Simulation summary

With PBEsol, we obtain for ZnPbSeTe [Fmmm, #69] (P = 6 GPa) a maximum first-shell bond length around lead of 2.950 Å and a relative volume change of -17.30 %.
With rev-vdW-DF2, we obtain for Pb2SiC [Pmm2] (-1.2% uniaxial strain along [001]) a maximum first-shell bond length around lead of 3.176 Å and a mean lateral strain ε_lat of 0.359 %.
With PBEsol, we obtain for ZrPb2GeO6 [Amm2, #38] (-1.2% isotropic strain within the (100) plane) a maximum first-shell bond length around lead of 2.668 Å and a strain component in the direction normal to (100) of 0.946 %.
Calculations on BaPb2Zr3O9 [Amm2] (+1% uniaxial strain along [100]) with PBEsol yield a maximum first-shell bond length around lead of 2.355 Å and a mean lateral strain ε_lat of -0.242 %.
Calculations on Cd3Pb3S2Se4 [P4mm, #99] ((110)-plane biaxial strain: +1.6%, cell clamped out of plane) with r2SCAN (remark: doubtful: the result may have an error that comes from the set-up or the analysis) yield a maximum first-shell bond length around lead of 3.432 Å.
Calculations on PbAl2ZrO6 [Imm2] (-4.5% biaxial strain in the (010) plane) with PBEsol yield a maximum first-shell bond length around lead of 2.477 Å and a strain component in the direction normal to (010) of 5.612 %.
Calculations on SnPb3S2Se2 [Pmmm, #47] (ε_[100] = -3%, uniaxial) with PBE yield a maximum first-shell bond length around lead of 3.066 Å and a mean lateral strain ε_lat of 0.919 %.
With PBE, we obtain for Pb2Cd2CuAu [F222, #22] (ε_[001] = +1.5%, uniaxial) a maximum first-shell bond length around lead of 3.867 Å.